Calculated properties

Q: What does PBEsol give for CaYO4 in Cm, #8?
A: The min. optical phonon freq. at Γ (imag. as negative) is 138.2 cm-1.

Q: What does r2SCAN give for Fe substituting for Rh in Li3RhH4 in Cmcm (1 in 8)?
A: The a-axis length is 3.717 Å, the unit-cell edge length b is 8.920 Å, the c lattice constant is 8.789 Å, the average bond length at the dopant site (4 nearest neighbors) is 1.605 Å and the lattice volume change on a per-atom basis is -0.507 %.